Compound, Symmetry, System, Theory, Remark, Computed E_gap [eV]
KYbS₂, -, "film, in (11-20) orientation,, about 8 Å thick, with Cs for the outermost K", r2SCAN, 4f levels left out, 2.75
Al4P3As, P3m1, -, PBEsol, -, 1.55
Cs₂Rh₂Se₃S, Cm, -, HSE06, -, 1.86
MgHfNiZn, F-43m, "(110)-oriented surface, 4.4 Å film", HISS+SOC, -, 0.00
NiCu₂Al₃, P4/mmm, "(101)-oriented surface, 11.2 Å film", HSE03, -, 0.00
HgP₂, Pna2₁, -, r2SCAN, -, 1.47
Ba₄PdAu, C2/c, "(001)-oriented surface, 12.7 Å film", PBEsol, -, 0.00
BaCuCrTe3, P21/m, "(010) surface, 4.2 Å film", HISS, -, 0.39